{"formula": "Ba3DyRuIrO9", "sg": "P63mc, #186", "xc": "r2SCAN", "calculated density [g/cm^3]": 7.71, "energy above the convex hull of competing phases [meV/atom]": 2}